* Zn2In4Se5S3 (Pm): r2SCAN+D3(BJ) (remark: doubtful: it includes the strain energy of another functional's geometry) mixing energy relative to ZnIn2S4 and ZnIn2Se4 in the R3m structure 2.683 meV atom⁻¹